Simulation summary

Task: estimate the HSE06 on r2SCAN geometries result for an O atom (bonded to 3 In and 1 Zn; 3.12 Å from the defect) at interstitial H (charge -1; as H on metal; nearest metals Zn at 1.8 Å, In at 2.0 Å, In at 3.3 Å, In at 3.3 Å and In at 3.4 Å) in non-crystalline In-Zn oxide of metal composition In:Zn = 5:1 (remark: such values missed their lab check; a learned potential made the glass; usually not the lowest form at this charge).
Answer: C_Q(¹⁷O) -2.04 MHz

Task: estimate the r2SCAN+rVV10 result for a C atom (bonded to 2 H, N and C; C-N 1.45 Å, C-C 1.53 Å; one of 3 alike) of intact adsorbed Hf(NEtMe)4 on clean (10$\bar{1}$0) surface of AlN (coverage 0.59 × 10¹⁴ cm⁻²) (remark: partly dissociated, with a bond stretched by over 18%; at best metastable, as a reacted form is lower).
Answer: d$_{min}$(C–H) 1.09 angstrom, longest C–H bond length 1.10 angstrom and Δz above the uppermost heavy atom of the adsorbate-free surface 5.1 angstrom

Q: What does CCSD(T)//ωB97X-D3(BJ) give for the formation of PtH(CH$_3$)$_2$I(CO) from Pt(CH$_3$)$_2$(CO) and HI by gas-phase oxidative addition (remark: the same calculation in ωB97M-V missed its lab check on transition metals' reaction enthalpies; a species has a lower, rearranged form)?
A: The enthalpy change from reactants to products at 298 K is -89.0 kJ/mol.

Q: What does r2SCAN give for C diffusion along the Σ3(112)[1$\bar{1}$0] symmetric tilt GB in fcc Cu (remark: this method missed its lab check)?
A: The E$_m$(C_i) along [1$\bar{1}$0] is 0.54 eV and the E$_m$(C_i) along [11$\bar{1}$] is 1.35 eV.

Q: What does LC-ωPBE-D3(BJ)/SMD//B3LYP-D4 give for the aqueous cleavage of the Si-O bond of Si(CH3)(OH)2-OSiH3 (a cluster model of a low-k organosilicate) by HF (6 further explicit waters, etchant at 1 mol/L, an alternative to the lowest path found, associative path) (remark: this method missed its lab check)?
A: The effective activation Gibbs energy at 25 °C (maximum rise above the lowest preceding minimum, reactants included) is 65.2 kJ/mol.

Task: estimate the DD-r2SCAN result for the vacancy-zirconium pair (Vac$_{Ga}$–Zr$_{Ga}$) in beta-Ga$_2$O$_3$ (4-fold O-coordinated Ga site (mean distance 1.84 Å) and 4-fold O-coordinated Ga site (mean distance 1.84 Å), total magnetic moment 2 μB for q = 0 and 1 μB for q = -1) (remark: it has rearranged away from the named sites; one charge is never the lowest (negative U); the host also self-traps holes; from an extrapolated curve; such barriers missed their lab check, and real ones can be far lower).
Answer: height of the crossing point above the initial-state minimum in the configuration coordinate diagram, hole capture at q = -1 0.40 eV

Q: What does PBEsol ΔSCF on r2SCAN+rVV10 geometries give for a surface Al atom (bonded to 5 O; 1.5 Å below the adsorbate-free surface's top heavy atom) beside intact adsorbed dicobalt hexacarbonyl tert-butylacetylene on bare α-Al$_2$O$_3$ (0001) substrate (coverage 0.73 × 10¹⁴ cm⁻²) (remark: its lab check passed, but had no case like this; its calibration, in a metal, may not carry over; a bond of the surface opens)?
A: The Al 2p3/2 core-level binding energy (CLBE, from the surface's pre-adsorption vacuum level, aligned to one measured peak) is 78.57 eV.

Task: estimate the PBEsol ΔSCF on r2SCAN+rVV10 geometries result for a C atom (in C9H17N2O3Ti; bonded to H, O and 2 C; one of 2 alike) of the adsorbed product of the step O-Ti(C5H5)(NMe2)2* + O3 → O-Ti(NMe2)2(C5H5O3)* (earlier: TiCp(NMe2)3 binds at O-H and loses NMe2 as HNMe2) on α-cristobalite SiO$_2$(101) surface with 4.9 single silanol groups per nm² (coverage 0.61 × 10¹⁴ cm⁻²) (remark: not checked against measurements; the product may have lower forms).
Answer: core-level C 1s binding-energy shift (relative to C bonded to H, 2 C and Ti in gaseous TiCp(NMe2)3) 2.18 eV

Task: estimate the binary-encounter-Bethe (BEB) theory on G0W0 levels//ωB97X-D3(BJ) result for gaseous MoBr2(CO) (name: dibromo(carbonyl)molybdenum) (remark: not checked against measurements).
Answer: maximum total EI cross section 17.2 Å² and electron energy E$_{max}$ at peak ionization cross section 66 eV

Q: What does r2SCAN ΔSCF on r2SCAN+rVV10 geometries give for a Si atom (in SiH3; bonded to 3 H, and to 2 Ti of the surface) of the adsorbed product of the step Si2H6 → SiH3* + SiH3* on clean (100) surface of TiN (coverage 0.86 × 10¹⁴ cm⁻²) (remark: its lab check passed, but had no case like this; the product may have lower forms)?
A: The Si 2p3/2 BE (vs. E$_F$, one-point calibration to experiment) is 99.94 eV.

Q: What does binary-encounter-Bethe (BEB) theory on G0W0 levels//ωB97X-D3(BJ) give for gaseous Co(CO)(NO)(PH3) (name: carbonyl(nitrosyl)(phosphine)cobalt) (remark: not checked against measurements; spin-contaminated)?
A: The total ionization cross section at an incident electron energy of 8 eV is 0.0536 Å², the total ionization cross section at an incident electron energy of 10 eV is 0.612 Å², the total ionization cross section at an incident electron energy of 12 eV is 1.27 Å², the total ionization cross section at an incident electron energy of 15 eV is 2.39 Å², the total ionization cross section at an incident electron energy of 20 eV is 5.28 Å² and the total ionization cross section at an incident electron energy of 30 eV is 9.79 Å².

Task: estimate the DD-r2SCAN + one-dimensional multiphonon theory with HSE06 coupling result for Al on Si's site next to a vacancy of Si in 4H-SiC (P63mc) (on the hexagonal site of Si and the quasi-cubic site of Si, net spin 3 μB at charge -2 and 2 μB at charge -3) (remark: the spin is unsure; the pair isn't bound at some charges; from an extrapolated curve; such values missed their lab check badly, and real capture can be far faster).
Answer: electron trapping cross-section at 300 K, direct multiphonon mechanism, trap charge -2 before capture 2.2e-20 cm²